Computed values

compound & symmetry & case & theory & remark & result \\
\hline
reaction Rh(Me-amd)(CO)2* + H* → Rh(CO)2* + HMe-amd* on Rh(111) precovered with 10.2 H per nm² & - & 1.57 nm² cell, HMe-amd: N,N'-dimethylacetamidine, Me-amd: N,N'-dimethylacetamidinate & harmonic transition-state theory on r2SCAN+rVV10//rev-vdW-DF2 & the same calculation in rev-vdW-DF2 missed its lab check on clean surfaces' barriers; a ligand is bound by another atom than usual; the barrier may be far too high, as the path may not begin at the reactant's lowest pose; DFT didn't follow the whole path; the slab's lower magnetic state isn't used; may be too fast, as any rise to the separated fragments isn't counted & log10 of the forward reaction rate per site in s⁻¹ at unit coverages and 200 °C 0.3; log10 of the forward reaction rate per site in s⁻¹ at unit coverages and 300 °C 2.7; log10 of the forward reaction rate per site in s⁻¹ at unit coverages and 400 °C 4.3 \\
W on Si's site near the interface of SiO2 on Si(001) (model 3) & - & 1.4 Å into the amorphous SiO2 from interface 2, at a site bonded to 4 O, Fermi level at the VBM of Si, against bcc W and Si & HSE06 & one site in one model; a hybrid's energy for a metal is a doubtful reference; not checked against measurements & formation energy for a defect charge of +1 4.76 eV; formation energy for a defect charge of 0 5.01 eV \\
amorphous HfO$_2$ with 6.7 F atoms/nm² & - & O atom (bonded to C, and to 2 Hf of the surface) of intact adsorbed HCOOH, coverage 0.84 per nm² & PBEsol ΔSCF on r2SCAN+rVV10 geometries & not checked against measurements; one small patch, and a learned potential made the glass; the surface is metastable, as it has a lower form; at best metastable, as a reacted form is lower; a bond of the surface opens & ΔBE(O 1s) vs. O bonded to C in HCOOH(g) 0.11 eV \\
Si$_3$H$_8$* ⟶ SiH$_3$SiHSiH$_3$* + H* on a 6.3 nm⁻² Cl-precovered, Si-terminated PtSi(011) surface (b < a < c) & - & 1.58 nm² cell & r2SCAN+rVV10//rev-vdW-DF2 & the same calculation in rev-vdW-DF2 missed its lab check on clean surfaces' barriers; the surface itself rearranges; it binds differently on the clean surface & change in transition-state energy from the clean surface, with both energies relative to the gas 0.82 eV \\
clean (111) surface of bixbyite In$_2$O$_3$ & - & ligand transfer O* + MoF6 → O-MoF5* + F*, which hands F to a top In atom (originally bonded to 5 O), 1.78 nm² cell & r2SCAN+rVV10 & - & interatomic F-In distance in the activated complex (bond made by the reaction) 3.42 Å; interatomic Mo-O distance in the activated complex (bond made by the reaction) 1.80 Å; molybdenum-fluorine distance in the transition-state geometry, for the bond that breaks 2.88 Å; lower bound for the TS imaginary mode (magnitude) 100 cm-1 \\
a-Al$_2$SiO$_5$ & - & one Kr atom, at one cell's lowest site, centred 2.55 Å from the nearest atom of the undisturbed glass, closest contact Kr to O 2.78 Å & r2SCAN+rVV10 & not checked against measurements; a learned potential made the glass & solution energy (relative to the free gas, negative if bound) 0.36 eV; change in zero-point energy on dissolution 0.02 eV \\
wurtzite GaN & P63mc & Mn on Ga's site next to a vacancy of N, charge +1, spin 2, about Cs symmetry, nucleus: Ga with 4 N at 1.94 to 1.98 Å, 3.19 Å from the atom with the most spin, mean of 2 alike & HSE06 & the isotropic part lacks core polarization & ⁶⁹Ga isotropic hyperfine coupling 16.9 MHz; ⁶⁹Ga anisotropic hyperfine parameter b (A∥ = a + 2b) 1.19 MHz \\
AlSb & F-43m & Nb on Al's site & DD-RSH-CAM & a charge may not be stable; a further charge may be stable & q$_{min}$ (lowest stable charge state) -2 e \\
amorphous ternary oxide containing indium and gallium in a mole ratio of 3 to 1 & - & O atom (bonded to 1 In and 2 Ga; to 2 In and 2 Ga without the defect; 3.70 Å from the defect) at interstitial H (charge +1; as a hydroxyl; nearest metals Ga at 2.4 Å, In at 2.6 Å, In at 2.7 Å, In at 2.9 Å and In at 3.1 Å) & r²SCAN & such values missed their lab check; a learned potential made the glass & oxygen-17 quadrupolar coupling C_Q 4.69 MHz; electric field gradient asymmetry parameter 0.85 \\
gaseous Sn(OtBu)2 & - & name: bis(tert-butoxo)tin & binary-encounter-Bethe (BEB) theory on G0W0 levels//ωB97X-D3(BJ) & not checked against measurements & k$_{iz}$ (Maxwellian, T$_e$ = 2 eV) 7.4e-16 m³/s; k$_{iz}$ (Maxwellian, T$_e$ = 3 eV) 6.1e-15 m³/s; k$_{iz}$ (Maxwellian, T$_e$ = 5 eV) 4.1e-14 m³/s; k$_{iz}$ (Maxwellian, T$_e$ = 10 eV) 2.2e-13 m³/s \\
C-type Sc$_2$O$_3$ & - & silicon substitutional on oxygen & G0W0 from r2SCAN + r2SCAN relaxation energies & an unsure finite-size correction; the host's gap may be too narrow; the carriers probably lie mostly on the host's atoms; not converged with the cell's size; not checked against measurements & transition level ε(4+/3+) measured from the VBM 3.98 eV \\
clean CoSi$_2$(111) surface with Si–Co–Si trilayer termination & - & surface Co atom (bonded to 7 Si, and to I and Ti of the adsorbate; 0.4 Å below the adsorbate-free surface's top heavy atom; one of 2 alike) beside reacted TiI4 (split into I3Ti (on Co and Si) and I (on Co and Si)), coverage 0.91 per nm² & r2SCAN ΔSCF on r2SCAN+rVV10 geometries & its lab check passed, but had no case like this; other products may be lower & E$_B$(Co 2p3/2) − E$_B$(substrate Co 2p3/2) -0.11 eV; Co 2p3/2 XPS shift due to initial-state effects, measured from the substrate's own peak 0.11 eV; final-state term of ΔE$_B$(Co 2p3/2) relative to the substrate peak -0.22 eV \\
bare Mo(110) & - & surface Mo atom (bonded to 10 Mo, and to Ge of the adsorbate; level with the adsorbate-free surface's top heavy atom) beside reacted GeCl4 (split into Ge (on Mo) and 4 × Cl (on Mo)), coverage 0.89 per nm² & r2SCAN+rVV10 & other products may be lower & minimum bond distance r$_{min}$(Mo–Mo) 2.62 Å; longest Mo–Mo bond 3.27 Å; bond length between surface Mo and adsorbate Ge 2.49 Å \\
CoFe & Pm$\bar{3}$m & in tension along [100], other stresses relaxed & r²SCAN & - & true stress at 1% tensile strain 2.18 GPa; true stress at 2.5% tensile strain 4.97 GPa; true stress at 5% tensile strain 9.42 GPa; true stress at 7.5% tensile strain 13.2 GPa; true stress at 10% tensile strain 16.1 GPa; true stress at 12.5% tensile strain 19.0 GPa \\
amorphous In-Ga oxide (In:Ga = 1:2) & - & O atom (bonded to 1 In and 2 Ga at 1.83 to 2.10 Å), defect-free, quenched sample 8 & r²SCAN & such values missed their lab check; a learned potential made the glass & oxygen-17 quadrupolar coupling C_Q 5.37 MHz; electric field gradient asymmetry parameter 0.33 \\
one additional Br atom incorporated in an amorphous TaN matrix & - & in one cell, at the highest saddle of the easiest endless path, with nearby atoms Ta 2.48, N 2.55, Ta 2.56, Ta 2.68, Ta 2.77, Ta 2.79, Ta 2.79, Ta 3.07 Å away & r²SCAN & a learned potential made the glass & QTAIM charge on Br -0.82 e; approximate partial atomic volume of bromine 23.7 Å^3; maximum atomic displacement in the host (occurring for Ta) 1.56 Å \\
Ru (10$\bar{1}$0) surface, no adsorbates & - & etch step HF(g) → F (on 1 Ru) + H (on 3 Ru) (HF breaking its H-F bond), 0.92 nm² cell & r2SCAN+rVV10 & not checked against measurements; its electronic state is in doubt; r2SCAN+rVV10's magnetism here may be an artefact & energy of the TS referenced to the separated reactants -0.22 eV \\
anatase TiO$_2$ (101) (bulk I41/amd, free-standing slab, 6 cation layers) & - & 2×1 cell, bare, doped with 2 Y for Ti and 1 O vacancy per 39 Å² cell, dopants in the middle layers & LDA on r2SCAN+rVV10 geometries & not checked against measurements & solution energy (taking up bixbyite Y2O3 and giving off rutile TiO2) 1.152 eV per Y; absolute value of the change in the vacuum potential jump on dopant incorporation 0.16 eV \\
carbon on the oxygen site with added fluorine near the interface of a-SiO$_2$ on a-InGaZnO$_4$ & - & 4.0 Å into the amorphous InGaZnO4 from interface 1 & r²SCAN & one site in one model; one charge is only metastable; the glass itself may hold the carrier; includes a wider rearrangement of the stack; an unsure charge correction; the same calculation in HSE06 missed its lab check & E$_t$ − E$_v$ (+5/+3), a-InGaZnO$_4$ 2.15 eV \\
wurtzite AlN & - & complex of a zirconium substitutional on aluminum and a missing nitrogen atom, charge -2, atom: Zr with 4 N at 2.16 to 2.89 Å and 3 Al at 2.70 to 2.78 Å, part of the defect & HSE06 ΔSCF on r2SCAN geometries & such values missed their lab check, which had only other elements & ΔE$_B$(Zr 3d) relative to Zr_Al (q = +1) -4.32 eV \\
gas-phase MoO$_2$I$_2$ + (CH$_3$)$_3$CNH$_2$ ⟶ MoO$_2$((CH$_3$)$_3$CNH)I + HI & - & - & transition-state theory with Eckart tunneling on PW6B95-D3(BJ)//ωB97X-D3(BJ) & the same calculation in ωB97M-V missed its lab check on rates & log10 k at 100 °C (high-pressure limit, k in cm³ molecule⁻¹ s⁻¹) -20.9; log10 k at 200 °C (high-pressure limit, k in cm³ molecule⁻¹ s⁻¹) -19.8; log10 k at 300 °C (high-pressure limit, k in cm³ molecule⁻¹ s⁻¹) -19.0; log10 k at 400 °C (high-pressure limit, k in cm³ molecule⁻¹ s⁻¹) -18.5 \\
the reaction TiCpCl3* + H* → TiCpCl2* + HCl* on Si-terminated C54-TiSi2(111) precovered with 13.9 H per nm² & - & 1.36 nm² cell & harmonic transition-state theory on r2SCAN+rVV10//rev-vdW-DF2 & the same calculation in rev-vdW-DF2 missed its lab check on clean surfaces' barriers; the surface itself rearranges; may include a further rebuilding of the surface; may be too fast, as any rise to the separated fragments isn't counted & log10 of the forward reaction rate per site in s⁻¹ at unit coverages and 200 °C -3.3; log10 of the forward reaction rate per site in s⁻¹ at unit coverages and 300 °C -0.4; log10 of the forward reaction rate per site in s⁻¹ at unit coverages and 400 °C 1.6 \\
clean monoclinic ZrO$_2$($\bar{1}$11) & - & ordered monolayer of the sulfonic acid C10H5F17O3S (R-SO3H → RSO3* + H*, R = 1H,1H,2H,2H-perfluorodecyl, H* on a surface anion), 2.25 molecules per nm², 1 per cell & rev-vdW-DF2 & - & gauche defect count of the molecular tails 0 per cell; average number of bonds to the surface 2 per molecule; average length of the bonds between the molecule's oxygen and surface zirconium 2.25 Å \\
amorphous ternary oxide containing indium and gallium in a mole ratio of 1 to 5 & - & O atom (neighbours Ga at 1.83 Å (which has 4 O), Ga at 1.95 Å (5 O), In at 2.07 Å (4 O); 2.74 Å from the defect) at an O vacancy (charge +2; the missing O was bonded to 1 In and 2 Ga; nearest metals Ga at 2.2 Å, Ga at 2.4 Å, Ga at 2.8 Å, Ga at 2.8 Å and In at 2.9 Å) & r2SCAN ΔSCF & not checked against measurements; a learned potential made the glass; without the cell's charged background, about 0.2 eV higher per unit of positive charge & O 1s BE shift vs. mean O BE of the defect-free film 0.43 eV \\